First-principles data

| Crystal | Symmetry | Theory | Density of states within about 0.2 eV of the Fermi energy [states/eV per atom] | Fermi-surface average of v_F [10⁵ m/s] |
|---|---|---|---|---|
| IrRh | #123 | DFT-LDA | 1.113 | 5.925 |